Simulation summary

| formula | symmetry | case | method | remark | result |
|---|---|---|---|---|---|
| (-111) surface of β-ZrF₄ | - | reaction Zr(OCH3)* + 3 F* → Zr vacancy + ZrF3(OCH3)(g) at a top Zr atom (originally bonded to 6 F), 1.80 nm² cell | RPBE//r²SCAN+rVV10 | not checked against measurements | desorption energy of the etch product 0.74 eV |
| Pca2₁ HfO₂ with 6.25% Y on cation sites, compensated by vacancies on 1.56% of O sites | - | (001) film at -2% biaxial strain, one quasi-random Hf30Y2O63 cell | HSE06 on r²SCAN+rVV10 geometries | not checked against measurements | calculated band gap (counting any defect levels) 4.92 eV |
| amorphous InGaZnO₄ | - | O atom (bonded to 1 In, 1 Ga and 1 Zn at 1.84 to 2.13 Å), defect-free, quenched sample 8 | r²SCAN with semicore states | such values missed their lab check; a learned potential made the glass; the sign means little, as η is near 1 | quadrupole coupling C_Q of ¹⁷O 3.49 MHz |
| copper–bismuth neutral-atom pair in isolation | - | lowest electronic state found, head-on collision, by centre-of-mass energy | scalar-relativistic PBE0 | not checked against measurements | distance of closest approach (at 300 eV) 0.915 Å; distance of closest approach (at 1000 eV) 0.675 Å; distance of closest approach (at 3000 eV) 0.4972 Å |
| wurtzite ZnO | P63mc | Ga on Zn's site next to a vacancy of Zn, charge +1, spin 1, about Cs symmetry, nucleus: O with 4 Zn at 1.95 to 1.99 Å, 3.02 Å from the atom with the most spin, mean of 2 alike | DD-PBE0 on HSE06 geometries | - | isotropic ¹⁷O hyperfine coupling a -2.12 MHz; axial ¹⁷O hyperfine coupling b (A∥ = a + 2b) -3.28 MHz; quadrupole coupling eQVzz/h of ¹⁷O -0.70 MHz; net spin on the atom (in its Voronoi cell) 0.035 electrons |
| amorphous Al2O3 with 7.2 OH per nm², carrying the product of MoF6 → MoF5* + F* (with one of the surface's O pulled off it and onto the Mo in the product's settled form, so that the unit has no bond to the surface) | - | reaction MoOF5* + H2 → MoHF5(OH)*, 1.11 nm² cell | rev-vdW-DF2//r²SCAN+rVV10 | not checked against measurements; one patch of a glass that a learned potential made; the precursor's own reaction is doubtful; the slab has a lower form | activation barrier (from the adsorbed state) 2.27 eV; transition-state energy (relative to the separated reactants) 2.18 eV; reaction energy (from the separated reactants to the adsorbed products) 1.26 eV |
| a-InGaZnO (In:Ga:Zn = 2:1:1) | - | O atom (bonded to 3 In and 1 Zn; 2.98 Å from the defect) at interstitial H (charge -1; as H on metal; nearest metals In at 1.8 Å, Zn at 2.0 Å, In at 2.8 Å, In at 2.9 Å and Ga at 2.9 Å) | LAK on r²SCAN geometries | such values missed their lab check; a learned potential made the glass; usually not the lowest form at this charge | quadrupole coupling C_Q of ¹⁷O 2.56 MHz |
| helium–iridium neutral-atom pair in isolation | - | lowest electronic state found, positive if the Ir end is positive | scalar-relativistic r²SCAN | - | dipole moment (0.1 Å apart) 0.11 D; dipole moment (0.125 Å apart) 0.13 D; dipole moment (0.15 Å apart) 0.16 D; dipole moment (0.2 Å apart) 0.22 D; dipole moment (0.25 Å apart) 0.28 D; dipole moment (0.3 Å apart) 0.37 D |
| rutile TiO2 with 1 Mg for Ti and 1 O vacancy in 12 formula units | - | lowest arrangement found, stress-free, space group Pm, the ideal rutile cell's axes a ≤ b | r²SCAN+rVV10 | not checked against measurements | lattice constant a 4.594 Å; lattice constant b 4.594 Å; lattice constant c 2.967 Å; volume per formula unit 31.31 Å³; largest deviation of a cell angle from 90° 1.0 degrees |
| a free-standing (100) film of 8 cation layers cut from rock salt (Fm-3m) MgO | - | 2×2 cell, with 1 H2O taken up on each face per 35 Å² cell | one-shot HSE06 on r²SCAN+rVV10 orbitals and geometries | not checked against measurements; sensitive to the arrangement of H; the k-mesh can miss a band edge | electron affinity (from the bulk band edge, mean of both faces) -0.27 eV |
| gaseous WCl4(OH)⁺ | - | singlet, cation of: tetrachloro(hydroxo)tungsten | ωB97X-D3(BJ) | - | shortest W-Cl distance (center to ligand) 2.204 Å; longest W-Cl distance (center to ligand) 2.233 Å; W-O distance 1.807 Å; smallest Cl-W-Cl angle 89 degrees; largest Cl-W-Cl angle 121 degrees; smallest Cl-W-O angle 90 degrees |
| interstitial H near the interface of amorphous ZrO2 on amorphous SiO2 | - | 1.3 Å into the amorphous SiO2 from interface 1, bonded to 1 O at charge +1, bonded to 1 Si at charge -1 | hybrid DFT (HSE06) | one site in one model; one charge is only metastable; the H stays a proton, with its electrons on the stack's own atoms; this method missed its lab check; includes rebonding | vertical level above valence band of amorphous ZrO2 (charge 0 to +1) 1.32 eV; relaxation energy after the vertical transition (charge 0 to +1) 3.90 eV; mass-weighted displacement ΔQ between the charge states (+1/0) 11.3 amu^½ Å |
| SiH₂(OH)-Ge(GeH₃)₃ + HO₂⁻ reaction in aqueous solution (Si–Ge bond oxidation, SiGe cluster model) | - | 3 further explicit waters, etchant at 1 mol/L, multistep oxidation | ωB97M-V/C-PCM//B3LYP-D4 | this method missed its lab check | Gibbs energy of the reactant complex relative to the separated reactants (25 °C) -13.9 kJ/mol; Gibbs energy of the first transition state relative to the separated reactants (Si-O forms, 25 °C) 15.2 kJ/mol; Gibbs energy of the intermediate relative to the separated reactants (adduct, 25 °C) -27.7 kJ/mol; Gibbs energy of the second transition state relative to the separated reactants (Ge-O forms, Si-Ge breaks, O-O breaks and H transfer, 25 °C) -3.1 kJ/mol; Gibbs energy of the product complex relative to the separated reactants (25 °C) -439.9 kJ/mol |
| SrCu₂As₂ | I4/mmm, No. 139 | r2SCAN structure | r²SCAN + spin-orbit coupling + Boltzmann transport with a constant mean free path | the same calculation in r2SCAN missed its lab check | ordinary weak-field Hall coefficient at 295 K (negative if electron-like) (field along a) 5.43 ×10⁻¹⁰ m³/C; ordinary weak-field Hall coefficient at 295 K (negative if electron-like) (field along c) 0.293 ×10⁻¹⁰ m³/C; ordinary weak-field Hall coefficient at 295 K (negative if electron-like) (averaged over directions) 3.72 ×10⁻¹⁰ m³/C |
| a-SiO₂ with surface OH (rearranged structure) after OH → F exchange at 2.8 sites/nm² | - | reaction OH(surface) + 1/2 F2(g) → F(surface) + 1/2 O2(g) + 1/2 H2(g), 1.45 nm² cell | RPBE//r²SCAN+rVV10 | not checked against measurements; one patch of a glass that a learned potential made | mean reaction energy (from zero up to this coverage) -0.74 eV |
| ZnSe | F-43m, No. 216 | shear displacement of 1/6[11-2] across the (111) slip plane, in the glide set, with 2×10²⁰ free electrons per cm³ | LDA on r²SCAN geometries | not checked against measurements | unstable stacking fault energy (relaxed only along the normal) 818 mJ/m²; fault energy after the whole slip (relaxed only along the normal) 25.0 mJ/m² |